Experimentally, CrSi2 (P6222) has a formation enthalpy of -80 kJ/mol (298 K). hexagonal CrSi₂ was studied in PBEsol, where its E_form equals -0.47 eV/atom.

rutile GeO2 (P42/mnm) (at 12 GPa) was studied in PBE+D3, where its directionally averaged hole effective mass (harmonic mean) equals 1.280 m_0.

Experiment gives SnO2 (P42/mnm) a band gap of 3.5 eV (rutile). Within GW (G₀W₀@PBE), rutile SnO₂ (No. 136) is found to have a calculated bandgap of 2.41 eV.

Within PBEsol, rhombohedral ZrTaGe₂ (No. 166) is found to have a directionally averaged resistivity–mean free path product of 14.75 10⁻¹⁶ Ω m², an in-plane ρ0 × λ (⊥ c) of 14.98 10⁻¹⁶ Ω m², a ρ0λ along c of 14.31 10⁻¹⁶ Ω m², a ν (Hill average) of 0.312, a vL (polycrystal) of 4.873 km s⁻¹ and a transverse elastic wave velocity in the polycrystal of 2.545 km s⁻¹.

L12 Pt₃In (-1.5% (001) biaxial strain, out-of-plane dimension fixed) was studied in vdW-DF-C09, where its D(E) averaged from about 0.2 eV below to about 0.2 eV above EF equals 0.722 states/eV per atom, its average Fermi velocity equals 4.068 10⁵ m/s, its E(ε) − E(0) equals 11.62 meV per atom and its avg. in-plane stress (+ = tension) equals -8.160 GPa.

Within PBEsol, MgZnO2 (R3m) (+0.75% biaxial strain in the (0001) plane) is found to have an a-axis lattice constant of 3.255 Å, a c-axis lattice parameter of 15.60 Å, a volumetric mass density of 4.234 g/cm³, an average nearest-neighbour interatomic distance of 1.973 Å, a distance from zinc to the closest atom in its first coordination shell of 1.971 Å and a longest Zn–X distance (X = first-shell neighbor) of 1.990 Å.

tetragonal GaAl₂P₂As (No. 119) was studied in SCAN, where its E_form equals -0.59 eV/atom.

cubic CaLa₃ (No. 221) was studied in PET-OMAD-S (machine-learned potential), where its shear modulus (VRH average) equals 8.18 GPa, its Young's modulus (Voigt–Reuss–Hill average) equals 21.89 GPa, its highest Γ-point phonon frequency of the simulation cell equals 148.3 cm⁻¹, its mixing energy relative to Ca and La in the Fm3̄m structure equals 63.66 meV per atom, its ν (Hill average) equals 0.338 and its vL (polycrystal) equals 2.510 km s⁻¹.